DFT results

Calculations on a Zn atom (bonded to 5 O; 3.83 Å from the defect) at an O vacancy (charge 0; the missing O was bonded to 1 In, 1 Ga and 2 Zn; nearest metals In at 1.5 Å, Ga at 1.8 Å, Zn at 2.2 Å, Zn at 2.7 Å and Ga at 3.5 Å) in amorphous InGaZnO4 (cooled at 3 K/ps) with DFT-r2SCAN (remark: such values missed their lab check; a learned potential made the glass; includes a lasting rearrangement of the glass) yield an electric quadrupole interaction constant C_Q(⁶⁷Zn) of 21.0 MHz and an asymmetry parameter η of the electric field gradient tensor of 0.55.
With optB88-vdW//r²SCAN+rVV10, we obtain for a full inhibitor layer of isopropanol (bound by iPrOH → C3H7O* + ½ H2) on Mo(110) (clean surface) (A = 1.54 nm², θ = 3.9 molecules nm⁻²) (remark: r2SCAN+rVV10 missed its lab check on layers' densities and losses; the full layer's count is a toss-up) a reaction energy per molecule, averaged over the layer of -1.90 eV and a ΔE_rxn for re-adsorbing the most weakly bound molecule of -1.65 eV.
With ωB97M(2) with measured sublimation enthalpies and rev-vdW-DF2's formation energy of the solid, we obtain for the reaction Co(acac)2(g) + 2 SiH4(g) → CoSi2(s) + CH3CHCHC(CH3)O(g) + CH3CCH(g) + HCHO(g) + CO(g) + 3 H2(g) + H2O(g) (acac: acetylacetonate) (remark: the same calculation in ωB97M-V missed its lab check) an enthalpy of reaction at 298 K of 1.83 eV.
With DFT (LDA), we obtain for an antiparallel bilayer of PtSe2 on ZrS2 sliding from AbC AcB to AbC BaC stacking (sites lettered from the bottom, anions in capitals, strained to a common lattice) (remark: not checked against measurements) a lattice parameter a of 3.643 Å, a change in the potential step ΔV = V(vacuum above) − V(vacuum below) of -139.4 mV, a switchable 2D polarization (half the absolute change in out-of-plane dipole moment per unit area) of 0.617 pC/m, a sliding barrier (out of AbC AcB stacking) of 27.30 meV per unit cell, a sliding barrier per area (out of AbC AcB stacking) of 2.375 meV/Å² and a sliding barrier (out of AbC BaC stacking) of 4.51 meV per unit cell.